First-principles data

Q: What does GGA-PBEsol give for MnVAsSb [P3m1]?
A: The net magnetization is 0.9 μB/atom.